An O atom (bonded to 2 In and 1 Zn; to 3 In and 1 Zn without the defect; 3.77 Å from the defect) at an O vacancy (charge 0; the missing O was bonded to 2 In and 1 Ga; nearest metals In at 1.9 Å, In at 2.0 Å, Ga at 2.9 Å, Zn at 3.9 Å and Zn at 4.0 Å) in amorphous InGaZnO4 of low density (5.53 g/cm³) was studied in HSE06 on r2SCAN geometries (remark: such values missed their lab check; a learned potential made the glass), where its C_Q(¹⁷O) equals 5.97 MHz.